Computed values

r2SCAN gives a neutral W vacancy defect in MoW₂N₃ (R32) (24 atoms/cell) a mean density of states in a window of roughly ±0.4 eV centred on E_F of 0.422 states/eV per atom.

LDA predicts that Mg3ZnI8 (P-3m1) has a formation energy per atom of -1.53 eV atom⁻¹.